Computed values

Crystal & System & Method & Weight of In-centered 5p orbitals in the rearranged anion's excess-electron orbital [%] & Weight of In-centered 5s orbitals in the rearranged anion's excess-electron orbital [%] & Weight of C-centered 2p orbitals in the rearranged anion's excess-electron orbital [%] & Weight of H-centered 1s orbitals in the rearranged anion's excess-electron orbital [%] & Proportion of the rearranged anion's extra-electron orbital not accounted for by shells occupied in the isolated atoms [%] & Spatial extent (rms radius) of the excess-electron orbital in the anion at its rearranged geometry [Å] \\
\hline
gaseous In(allyl)Me2 & name: (allyl)dimethylindium & ωB97M-V//ωB97X-D3(BJ) & 51 & 18 & 15 & 5 & 7 & 2.4 \\